Calculated properties

Within r²SCAN+rVV10, an inhibitor layer of acetic acid (bound by AcOH + H* → C2H3O2* + H2) on silicon (100) surface, 2×1 dimer reconstruction, with one hydrogen atom on each dimer atom (surface cell area 1.18 nm², 0.8 molecules nm⁻²) (remark: this layer may not form) is found to have a highest occupied state of the slab referenced to the vacuum level of -4.79 eV and a conduction band minimum of the slab relative to vacuum of -3.14 eV.

Within r²SCAN+rVV10, the etch step (*O)SiF3 + HCl(g) → *OH + SiClF3(g) (HCl breaking the last Si-O back bond; once the site has reacted with 2 HF) on F/α-cristobalite SiO<sub>2</sub>(101) at a coverage of 4.9 nm⁻² (1.63 nm² slab model) is found to have a HOMO level of the slab before the etch step (E<sub>vac</sub> = 0) of -9.17 eV, a lowest unoccupied orbital energy of the initial slab on the absolute vacuum scale of -2.26 eV and a Δμ<sub>⊥</sub> per cell (initial surface → TS, outward positive) of -0.65 e Å.

The etch step (*N)2(*NH)Si(NH2) + HCl(g) → (*N)2(*NH)SiCl + NH3(g) (HCl replacing NH2) on a-Si<sub>3</sub>N<sub>4</sub> surface at coverages of 4.3 nm⁻² for NH<sub>2</sub> and 4.3 nm⁻² for NH (at the Si atom initially coordinated to four N atoms at 1.71, 1.71, 1.81 and 1.85 Å, breaking the 1.71 Å bond, 1.16 nm² supercell) was studied in r²SCAN+rVV10 (remark: its edge-sharing tetrahedra may be unusually reactive; one patch of a glass that a learned potential made; one site of one small amorphous model; the surface is metastable, as it has a lower form), where its highest occupied eigenvalue of the reacted slab, referenced to the vacuum level, with no gas-phase products present equals -4.83 eV, its slab LUMO energy vs. vacuum after reaction, with any gas-phase product removed equals -1.06 eV and its change in supercell dipole along the outward surface normal, from the pre-reaction surface to the post-reaction surface free of gaseous products equals -0.21 e Å.

The etch step (*Ge)SiCl3 + HCl(g) → *GeH + SiCl4(g) (HCl breaking the last Si-Ge back bond; once the site has reacted with 2 HCl) on Cl-covered Si<sub>0.5</sub>Ge<sub>0.5</sub>(100) surface (2×1, 1 Cl on each dimer atom) (four-coordinate Si site, Si-Cl = 2.03/2.03/2.04 Å and Si-Ge = 2.43 Å in the initial state, 2.43 Å bond dissociates, 1.22 nm² periodic cell) was studied in r²SCAN+rVV10 (remark: includes the strain of a crowded layer; its k-points omit Γ, so the gap may be too wide; may include the relief of strain in an etched pit; one random arrangement of the alloy; other bonds change too), where its highest occupied eigenvalue of the reacted slab, referenced to the vacuum level, with no gas-phase products present equals -6.30 eV and its slab LUMO energy vs. vacuum after reaction, with any gas-phase product removed equals -4.69 eV.

Within r²SCAN+rVV10, the etch step (*Ge)GeH3 + H(g) → *Ge• + GeH4(g) (H• breaking the last Ge-Ge back bond; once the site has reacted with 2 H2) on Ge(111), with one H on each top Ge atom (1.25 nm² cell) (remark: its k-points omit Γ, so the gap may be too wide; may include the relief of strain in an etched pit) is found to have a highest occupied eigenvalue of the reacted slab, referenced to the vacuum level, with no gas-phase products present of -4.54 eV and a slab LUMO energy vs. vacuum after reaction, with any gas-phase product removed of -4.23 eV.